First-principles data

According to RPBE + Boltzmann transport, Lu2Au2In in P4/mbm (remark: the same calculation in r2SCAN missed its lab check; the phonons aren't converged; the lattice has imaginary phonons at 295 K in one or more functionals) has a ρa(673 K), phonon-limited of 120 μΩ·cm, a ρc(673 K), phonon-limited of 54.8 μΩ·cm and an orientationally averaged phonon-limited resistivity at 673 K of 85.8 μΩ·cm.